Simulation summary

Cr1 Mo2 W1 [P4/mmm, #123] / MS-PBEl (remark: doubtful) / DOS within ~0.2 eV of E_F 0.511 states/eV per atom / average Fermi velocity 4.372 10⁵ m/s
(100)-oriented Co3 Fe2 Ni2 surface [C2/m, #12], 11.5 Å slab / EAM (force field) / surface energy 2.09 J m-2
Ge4 Sn1 [C2/m, #12] / GFN1-xTB (tight binding) / V/N 25.7 Å³/atom
Li7 O6 Ta1 [R3, #146], Fe incorporated on the Li sublattice (site 1 of 3), 1 out of 28 / DFT-PBEsol / ΔE_sub 4.70 eV